Relaxed structures from a DFT study of an uncharged 180° domain wall in an SnS-type monolayer of GeSe; at +2% strain along the armchair axis with the other axis held

They can include metastable forms, forms that only their symmetry keeps from distorting, and reference structures, such as a clean host or a free molecule. Many lattices were held, and may come from another functional.

A free-standing sheet (12 Ge and 12 Se atoms), relaxed in r2SCAN+rVV10:
24
Lattice="4.7081 0 0 0 22.634 0 0 0 17" pbc="T T F"
Se 0.214 0 7.105
Se 0.214 11.317 7.105
Ge 3.141 1.948 7.276
Ge 3.293 5.658 7.262
Ge 3.141 9.369 7.276
Ge 1.995 13.265 7.276
Ge 1.843 16.975 7.262
Ge 1.995 20.686 7.276
Se 0.291 3.772 7.391
Se 0.291 7.545 7.391
Se 0.137 15.089 7.391
Se 0.137 18.862 7.391
Ge 0.214 0 9.545
Ge 0.214 11.317 9.545
Se 2.577 1.808 9.697
Se 2.68 5.658 9.707
Se 2.577 9.509 9.697
Se 2.559 13.125 9.697
Se 2.456 16.975 9.707
Se 2.559 20.826 9.697
Ge 0.953 3.772 9.827
Ge 0.953 7.545 9.827
Ge 4.183 15.089 9.827
Ge 4.183 18.862 9.827

A free-standing sheet (12 Ge and 12 Se atoms), relaxed in r2SCAN+rVV10:
24
Lattice="4.7081 0 0 0 22.634 0 0 0 17" pbc="T T F"
Ge 2.88 1.886 7.202
Ge 2.88 5.658 7.202
Ge 2.88 9.431 7.202
Ge 2.88 13.203 7.202
Ge 2.88 16.975 7.202
Ge 2.88 20.748 7.202
Se 4.61 0 7.35
Se 4.61 3.772 7.35
Se 4.61 7.545 7.35
Se 4.61 11.317 7.35
Se 4.61 15.089 7.35
Se 4.61 18.862 7.35
Se 2.256 1.886 9.65
Se 2.256 5.658 9.65
Se 2.256 9.431 9.65
Se 2.256 13.203 9.65
Se 2.256 16.975 9.65
Se 2.256 20.748 9.65
Ge 0.526 0 9.798
Ge 0.526 3.772 9.798
Ge 0.526 7.545 9.798
Ge 0.526 11.317 9.798
Ge 0.526 15.089 9.798
Ge 0.526 18.862 9.798

A free-standing sheet (12 Ge and 12 Se atoms), relaxed in r2SCAN+rVV10:
24
Lattice="4.7081 0 0 0 22.634 0 0 0 17" pbc="T T F"
Ge 3.422 5.694 7.218
Ge 3.337 9.43 7.22
Se 0.537 11.202 7.164
Ge 1.715 17.011 7.218
Ge 1.799 20.747 7.22
Se 4.6 22.519 7.164
Se 0.457 3.804 7.321
Se 0.436 7.553 7.342
Se 4.679 15.121 7.321
Se 4.7 18.87 7.342
Ge 3.252 2.087 7.377
Ge 1.884 13.404 7.377
Ge 0.898 11.116 9.623
Ge 4.238 22.433 9.623
Se 2.79 5.65 9.658
Se 2.811 9.4 9.679
Se 2.346 16.967 9.658
Se 2.325 20.717 9.679
Se 2.891 2.001 9.836
Ge 0.983 3.773 9.78
Ge 1.068 7.509 9.782
Se 2.246 13.318 9.836
Ge 4.153 15.09 9.78
Ge 4.069 18.826 9.782

A free-standing sheet (20 Ge and 20 Se atoms), relaxed in r2SCAN+rVV10:
40
Lattice="4.7081 0 0 0 37.7233 0 0 0 17" pbc="T T F"
Se 0.214 0 7.102
Se 0.214 18.862 7.102
Ge 3.322 5.707 7.225
Ge 3.335 9.431 7.221
Ge 3.322 13.154 7.225
Ge 1.814 24.569 7.225
Ge 1.801 28.292 7.221
Ge 1.814 32.016 7.225
Ge 3.149 1.962 7.269
Ge 3.149 16.9 7.269
Ge 1.987 20.824 7.269
Ge 1.987 35.761 7.269
Se 0.299 3.796 7.372
Se 0.361 7.563 7.373
Se 0.361 11.299 7.373
Se 0.299 15.066 7.372
Se 0.129 22.657 7.372
Se 0.067 26.425 7.373
Se 0.067 30.16 7.373
Se 0.129 33.928 7.372
Ge 0.214 0 9.539
Ge 0.214 18.862 9.539
Se 2.582 1.824 9.688
Se 2.704 5.687 9.674
Se 2.713 9.431 9.675
Se 2.704 13.175 9.674
Se 2.582 17.038 9.688
Se 2.554 20.685 9.688
Se 2.432 24.549 9.674
Se 2.423 28.292 9.675
Se 2.432 32.036 9.674
Se 2.554 35.9 9.688
Ge 0.971 3.805 9.805
Ge 0.976 7.563 9.827
Ge 0.976 11.298 9.827
Ge 0.971 15.057 9.805
Ge 4.165 22.667 9.805
Ge 4.16 26.425 9.827
Ge 4.16 30.16 9.827
Ge 4.165 33.918 9.805

A free-standing sheet (20 Ge and 20 Se atoms), relaxed in r2SCAN+rVV10:
40
Lattice="4.7081 0 0 0 37.7233 0 0 0 17" pbc="T T F"
Ge 2.88 1.886 7.202
Ge 2.88 5.659 7.202
Ge 2.88 9.431 7.202
Ge 2.88 13.203 7.202
Ge 2.88 16.975 7.202
Ge 2.88 20.748 7.202
Ge 2.88 24.52 7.202
Ge 2.88 28.292 7.202
Ge 2.88 32.065 7.202
Ge 2.88 35.837 7.202
Se 4.61 0 7.35
Se 4.61 3.772 7.35
Se 4.61 7.545 7.35
Se 4.61 11.317 7.35
Se 4.61 15.089 7.35
Se 4.61 18.862 7.35
Se 4.61 22.634 7.35
Se 4.61 26.406 7.35
Se 4.61 30.179 7.35
Se 4.61 33.951 7.35
Se 2.256 1.886 9.65
Se 2.256 5.659 9.65
Se 2.256 9.431 9.65
Se 2.256 13.203 9.65
Se 2.256 16.975 9.65
Se 2.256 20.748 9.65
Se 2.256 24.52 9.65
Se 2.256 28.292 9.65
Se 2.256 32.065 9.65
Se 2.256 35.837 9.65
Ge 0.526 0 9.798
Ge 0.526 3.772 9.798
Ge 0.526 7.545 9.798
Ge 0.526 11.317 9.798
Ge 0.526 15.089 9.798
Ge 0.526 18.862 9.798
Ge 0.526 22.634 9.798
Ge 0.526 26.406 9.798
Ge 0.526 30.179 9.798
Ge 0.526 33.951 9.798

A free-standing sheet (20 Ge and 20 Se atoms), relaxed in r2SCAN+rVV10:
40
Lattice="4.7081 0 0 0 37.7233 0 0 0 17" pbc="T T F"
Ge 3.469 5.739 7.215
Ge 3.481 9.449 7.2
Ge 3.475 13.163 7.203
Ge 3.377 16.931 7.218
Se 0.562 18.726 7.168
Ge 1.667 24.6 7.215
Ge 1.655 28.31 7.2
Ge 1.661 32.024 7.203
Ge 1.759 35.792 7.218
Se 4.574 37.588 7.168
Se 0.492 3.832 7.323
Se 0.512 7.586 7.342
Se 0.512 11.306 7.346
Se 0.472 15.048 7.349
Se 4.644 22.694 7.323
Se 4.624 26.448 7.342
Se 4.624 30.168 7.346
Se 4.664 33.91 7.349
Ge 3.284 2.109 7.378
Ge 1.852 20.971 7.378
Ge 0.93 18.638 9.622
Ge 4.206 37.5 9.622
Se 2.826 5.7 9.651
Se 2.866 9.441 9.654
Se 2.866 13.162 9.658
Se 2.846 16.915 9.677
Se 2.31 24.561 9.651
Se 2.27 28.303 9.654
Se 2.27 32.024 9.658
Se 2.29 35.777 9.677
Se 2.916 2.022 9.832
Ge 1.023 3.817 9.782
Ge 1.121 7.585 9.797
Ge 1.127 11.299 9.8
Ge 1.115 15.009 9.785
Se 2.22 20.883 9.832
Ge 4.113 22.679 9.782
Ge 4.015 26.447 9.797
Ge 4.009 30.161 9.8
Ge 4.021 33.871 9.785

A free-standing sheet (12 Ge and 12 Se atoms), relaxed in PBEsol:
24
Lattice="4.152 0 0 0 23.6598 0 0 0 17" pbc="T T F"
Se 0.189 0 7.167
Se 0.208 3.939 7.176
Se 0.208 7.891 7.176
Se 0.189 11.83 7.167
Se 0.169 15.769 7.176
Se 0.169 19.721 7.176
Ge 2.364 1.973 7.349
Ge 2.462 5.915 7.341
Ge 2.364 9.857 7.349
Ge 2.165 13.803 7.349
Ge 2.068 17.745 7.341
Ge 2.165 21.687 7.349
Ge 0.189 0 9.647
Ge 0.189 11.83 9.647
Ge 0.36 3.944 9.657
Ge 0.36 7.885 9.657
Ge 0.018 15.774 9.657
Ge 0.018 19.715 9.657
Se 2.275 1.966 9.829
Se 2.29 5.915 9.822
Se 2.275 9.864 9.829
Se 2.255 13.796 9.829
Se 2.24 17.745 9.822
Se 2.255 21.694 9.829

A free-standing sheet (12 Ge and 12 Se atoms), relaxed in PBEsol:
24
Lattice="4.152 0 0 0 23.6598 0 0 0 17" pbc="T T F"
Se 0.04 0 7.195
Se 0.04 3.943 7.195
Se 0.04 7.887 7.195
Se 0.04 11.83 7.195
Se 0.04 15.773 7.195
Se 0.04 19.717 7.195
Ge 2.414 1.972 7.319
Ge 2.414 5.915 7.319
Ge 2.414 9.858 7.319
Ge 2.414 13.802 7.319
Ge 2.414 17.745 7.319
Ge 2.414 21.688 7.319
Ge 0.338 0 9.681
Ge 0.338 3.943 9.681
Ge 0.338 7.887 9.681
Ge 0.338 11.83 9.681
Ge 0.338 15.773 9.681
Ge 0.338 19.717 9.681
Se 2.116 1.972 9.805
Se 2.116 5.915 9.805
Se 2.116 9.858 9.805
Se 2.116 13.802 9.805
Se 2.116 17.745 9.805
Se 2.116 21.688 9.805

A free-standing sheet (12 Ge and 12 Se atoms), relaxed in PBEsol:
24
Lattice="4.152 0 0 0 23.6598 0 0 0 17" pbc="T T F"
Se 0.182 0.003 7.168
Se 0.203 3.938 7.174
Se 0.213 7.889 7.178
Se 0.196 11.833 7.168
Se 0.174 15.767 7.174
Se 0.165 19.719 7.178
Ge 2.456 5.917 7.341
Ge 2.404 9.858 7.346
Ge 2.074 17.747 7.341
Ge 2.125 21.688 7.346
Ge 2.322 1.973 7.352
Ge 2.207 13.803 7.352
Ge 0.131 -0.002 9.648
Ge 0.246 11.828 9.648
Ge 0.328 3.944 9.654
Ge 0.38 7.885 9.659
Ge 0.049 15.774 9.654
Ge 4.15 19.715 9.659
Se 2.272 1.969 9.832
Se 2.289 5.912 9.822
Se 2.279 9.864 9.826
Se 2.258 13.799 9.832
Se 2.241 17.742 9.822
Se 2.25 21.694 9.826

A free-standing sheet (20 Ge and 20 Se atoms), relaxed in PBEsol:
40
Lattice="4.152 0 0 0 39.433 0 0 0 17" pbc="T T F"
Se 0.189 0 7.163
Se 0.227 3.932 7.181
Se 0.257 7.884 7.192
Se 0.257 11.832 7.192
Se 0.227 15.784 7.181
Se 0.189 19.717 7.163
Se 0.151 23.649 7.181
Se 0.12 27.601 7.192
Se 0.12 31.549 7.192
Se 0.151 35.501 7.181
Ge 2.416 1.977 7.35
Ge 2.585 5.92 7.327
Ge 2.619 9.858 7.323
Ge 2.585 13.797 7.327
Ge 2.416 17.74 7.35
Ge 2.113 21.693 7.35
Ge 1.944 25.637 7.327
Ge 1.91 29.575 7.323
Ge 1.944 33.513 7.327
Ge 2.113 37.456 7.35
Ge 0.189 0 9.642
Ge 0.189 19.717 9.642
Ge 0.447 3.949 9.663
Ge 0.536 7.889 9.678
Ge 0.536 11.828 9.678
Ge 0.447 15.767 9.663
Ge 4.083 23.666 9.663
Ge 3.993 27.605 9.678
Ge 3.993 31.544 9.678
Ge 4.083 35.484 9.663
Se 2.283 1.962 9.83
Se 2.322 5.908 9.811
Se 2.337 9.858 9.809
Se 2.322 13.808 9.811
Se 2.283 17.755 9.83
Se 2.246 21.678 9.83
Se 2.207 25.625 9.811
Se 2.193 29.575 9.809
Se 2.207 33.525 9.811
Se 2.246 37.471 9.83

A free-standing sheet (20 Ge and 20 Se atoms), relaxed in PBEsol:
40
Lattice="4.152 0 0 0 39.433 0 0 0 17" pbc="T T F"
Se 0.04 0 7.195
Se 0.04 3.943 7.195
Se 0.04 7.887 7.195
Se 0.04 11.83 7.195
Se 0.04 15.773 7.195
Se 0.04 19.717 7.195
Se 0.04 23.66 7.195
Se 0.04 27.603 7.195
Se 0.04 31.546 7.195
Se 0.04 35.49 7.195
Ge 2.414 1.972 7.319
Ge 2.414 5.915 7.319
Ge 2.414 9.858 7.319
Ge 2.414 13.802 7.319
Ge 2.414 17.745 7.319
Ge 2.414 21.688 7.319
Ge 2.414 25.631 7.319
Ge 2.414 29.575 7.319
Ge 2.414 33.518 7.319
Ge 2.414 37.461 7.319
Ge 0.338 0 9.681
Ge 0.338 3.943 9.681
Ge 0.338 7.887 9.681
Ge 0.338 11.83 9.681
Ge 0.338 15.773 9.681
Ge 0.338 19.717 9.681
Ge 0.338 23.66 9.681
Ge 0.338 27.603 9.681
Ge 0.338 31.546 9.681
Ge 0.338 35.49 9.681
Se 2.116 1.972 9.805
Se 2.116 5.915 9.805
Se 2.116 9.858 9.805
Se 2.116 13.802 9.805
Se 2.116 17.745 9.805
Se 2.116 21.688 9.805
Se 2.116 25.631 9.805
Se 2.116 29.575 9.805
Se 2.116 33.518 9.805
Se 2.116 37.461 9.805

A free-standing sheet (20 Ge and 20 Se atoms), relaxed in PBEsol:
40
Lattice="4.152 0 0 0 39.433 0 0 0 17" pbc="T T F"
Se 0.178 0.004 7.165
Se 0.216 3.931 7.175
Se 0.253 7.883 7.19
Se 0.26 11.832 7.192
Se 0.237 15.783 7.187
Se 0.2 19.721 7.165
Se 0.162 23.648 7.175
Se 0.124 27.599 7.19
Se 0.118 31.548 7.192
Se 0.141 35.499 7.187
Ge 2.561 5.921 7.331
Ge 2.618 9.86 7.322
Ge 2.602 13.798 7.324
Ge 2.473 17.74 7.343
Ge 1.969 25.638 7.331
Ge 1.912 29.576 7.322
Ge 1.928 33.515 7.324
Ge 2.057 37.457 7.343
Ge 2.349 1.977 7.355
Ge 2.18 21.693 7.355
Ge 0.273 19.712 9.645
Ge 0.104 39.428 9.645
Ge 0.397 3.948 9.657
Ge 0.526 7.89 9.676
Ge 0.542 11.828 9.678
Ge 0.485 15.767 9.669
Ge 4.133 23.664 9.657
Ge 4.004 27.606 9.676
Ge 3.988 31.545 9.678
Ge 4.045 35.483 9.669
Se 2.276 1.968 9.835
Se 2.313 5.906 9.813
Se 2.336 9.857 9.808
Se 2.329 13.805 9.81
Se 2.292 17.757 9.825
Se 2.254 21.684 9.835
Se 2.217 25.622 9.813
Se 2.194 29.573 9.808
Se 2.2 33.522 9.81
Se 2.237 37.473 9.825

A free-standing sheet (12 Ge and 12 Se atoms), relaxed in LDA:
24
Lattice="4.1064 0 0 0 23.4758 0 0 0 17" pbc="T T F"
Se 0.045 0 7.202
Se 0.045 3.913 7.202
Se 0.045 7.825 7.202
Se 0.045 11.738 7.202
Se 0.045 15.651 7.202
Se 0.045 19.563 7.202
Ge 2.382 1.956 7.322
Ge 2.382 5.869 7.322
Ge 2.382 9.782 7.322
Ge 2.382 13.694 7.322
Ge 2.382 17.607 7.322
Ge 2.382 21.519 7.322
Ge 0.329 0 9.678
Ge 0.329 3.913 9.678
Ge 0.329 7.825 9.678
Ge 0.329 11.738 9.678
Ge 0.329 15.651 9.678
Ge 0.329 19.563 9.678
Se 2.098 1.956 9.798
Se 2.098 5.869 9.798
Se 2.098 9.782 9.798
Se 2.098 13.694 9.798
Se 2.098 17.607 9.798
Se 2.098 21.519 9.798

A free-standing sheet (12 Ge and 12 Se atoms), relaxed in LDA:
24
Lattice="4.1064 0 0 0 23.4758 0 0 0 17" pbc="T T F"
Se 0.182 0.001 7.18
Se 0.196 3.91 7.182
Se 0.201 7.826 7.184
Se 0.191 11.739 7.18
Se 0.177 15.648 7.182
Se 0.172 19.564 7.184
Ge 2.276 1.957 7.35
Ge 2.363 5.87 7.346
Ge 2.328 9.781 7.348
Ge 2.204 13.695 7.35
Ge 2.116 17.608 7.346
Ge 2.152 21.519 7.348
Ge 0.151 -0.001 9.65
Ge 0.275 3.913 9.652
Ge 0.31 7.824 9.654
Ge 0.223 11.737 9.65
Ge 0.098 15.651 9.652
Ge 0.063 19.562 9.654
Se 2.244 1.955 9.82
Se 2.254 5.868 9.816
Se 2.249 9.784 9.818
Se 2.236 13.693 9.82
Se 2.225 17.606 9.816
Se 2.23 21.522 9.818

A free-standing sheet (20 Ge and 20 Se atoms), relaxed in LDA:
40
Lattice="4.1064 0 0 0 39.1263 0 0 0 17" pbc="T T F"
Se 0.187 0 7.176
Se 0.223 3.902 7.19
Se 0.251 7.823 7.198
Se 0.251 11.741 7.198
Se 0.223 15.661 7.19
Se 0.187 19.563 7.176
Se 0.151 23.466 7.19
Se 0.122 27.386 7.198
Se 0.122 31.304 7.198
Se 0.151 35.224 7.19
Ge 2.538 5.873 7.33
Ge 2.573 9.782 7.325
Ge 2.538 13.69 7.33
Ge 1.942 25.436 7.33
Ge 1.907 29.345 7.325
Ge 1.942 33.253 7.33
Ge 2.375 1.96 7.35
Ge 2.375 17.603 7.35
Ge 2.104 21.524 7.35
Ge 2.104 37.166 7.35
Ge 0.187 0 9.645
Ge 0.187 19.563 9.645
Ge 0.423 3.918 9.661
Ge 0.512 7.828 9.673
Ge 0.512 11.736 9.673
Ge 0.423 15.645 9.661
Ge 4.056 23.481 9.661
Ge 3.968 27.391 9.673
Ge 3.968 31.299 9.673
Ge 4.056 35.208 9.661
Se 2.258 1.948 9.82
Se 2.294 5.863 9.804
Se 2.308 9.782 9.801
Se 2.294 13.7 9.804
Se 2.258 17.615 9.82
Se 2.222 21.511 9.82
Se 2.186 25.426 9.804
Se 2.172 29.345 9.801
Se 2.186 33.264 9.804
Se 2.222 37.178 9.82

A free-standing sheet (20 Ge and 20 Se atoms), relaxed in LDA:
40
Lattice="4.1064 0 0 0 39.1263 0 0 0 17" pbc="T T F"
Se 0.045 0 7.202
Se 0.045 3.913 7.202
Se 0.045 7.825 7.202
Se 0.045 11.738 7.202
Se 0.045 15.651 7.202
Se 0.045 19.563 7.202
Se 0.045 23.476 7.202
Se 0.045 27.388 7.202
Se 0.045 31.301 7.202
Se 0.045 35.214 7.202
Ge 2.382 1.956 7.322
Ge 2.382 5.869 7.322
Ge 2.382 9.782 7.322
Ge 2.382 13.694 7.322
Ge 2.382 17.607 7.322
Ge 2.382 21.519 7.322
Ge 2.382 25.432 7.322
Ge 2.382 29.345 7.322
Ge 2.382 33.257 7.322
Ge 2.382 37.17 7.322
Ge 0.329 0 9.678
Ge 0.329 3.913 9.678
Ge 0.329 7.825 9.678
Ge 0.329 11.738 9.678
Ge 0.329 15.651 9.678
Ge 0.329 19.563 9.678
Ge 0.329 23.476 9.678
Ge 0.329 27.388 9.678
Ge 0.329 31.301 9.678
Ge 0.329 35.214 9.678
Se 2.098 1.956 9.798
Se 2.098 5.869 9.798
Se 2.098 9.782 9.798
Se 2.098 13.694 9.798
Se 2.098 17.607 9.798
Se 2.098 21.519 9.798
Se 2.098 25.432 9.798
Se 2.098 29.345 9.798
Se 2.098 33.257 9.798
Se 2.098 37.17 9.798

A free-standing sheet (20 Ge and 20 Se atoms), relaxed in LDA:
40
Lattice="4.1064 0 0 0 39.1263 0 0 0 17" pbc="T T F"
Se 0.177 0.004 7.177
Se 0.212 3.902 7.184
Se 0.246 7.821 7.197
Se 0.253 11.74 7.199
Se 0.232 15.659 7.194
Se 0.197 19.567 7.177
Se 0.161 23.465 7.184
Se 0.127 27.384 7.197
Se 0.12 31.303 7.199
Se 0.141 35.223 7.194
Ge 2.511 5.874 7.333
Ge 2.569 9.783 7.326
Ge 2.553 13.692 7.328
Ge 2.428 17.603 7.344
Ge 1.968 25.437 7.333
Ge 1.91 29.346 7.326
Ge 1.927 33.255 7.328
Ge 2.052 37.167 7.344
Ge 2.313 1.96 7.353
Ge 2.166 21.523 7.353
Ge 0.113 -0.003 9.647
Ge 0.26 19.56 9.647
Ge 0.375 3.916 9.656
Ge 0.5 7.828 9.672
Ge 0.516 11.737 9.674
Ge 0.458 15.645 9.667
Ge 4.105 23.479 9.656
Ge 3.98 27.391 9.672
Ge 3.963 31.3 9.674
Ge 4.022 35.209 9.667
Se 2.25 1.952 9.823
Se 2.285 5.86 9.806
Se 2.306 9.78 9.801
Se 2.299 13.698 9.803
Se 2.265 17.618 9.816
Se 2.23 21.515 9.823
Se 2.195 25.423 9.806
Se 2.174 29.343 9.801
Se 2.18 33.261 9.803
Se 2.215 37.181 9.816
